DFT results

crystal, system, theory, remark, result
"SiCO glass without hydrogen (carbon content 9 at.%, represented by Si42C10O64)", "reaction Si-C + NH3 → Si-NH2 + H-C of one molecule with one Si-C bond, at one 1.89 Å bond picked as typical, with the attacked Si bonded to 3 O and 1 C, and the leaving C to 4 Si at angles of 107°, 114° and 117° to the bond", r²SCAN+rVV10, "barely checked against measurements; the glass is a bond-switching model; probably about 0.2 eV too low, to judge by coupled cluster on molecules", transition-state energy (relative to the free gas and the empty glass) 2.83 eV
"Ca/Mo-codoped ZrO2 in the antipolar Pbca phase, 3.12 cation% Ca and 3.12 cation% Mo", "stress-free, one quasi-random Zr30CaMoO64 cell", r²SCAN+rVV10, -, volume per cation site 33.68 Å³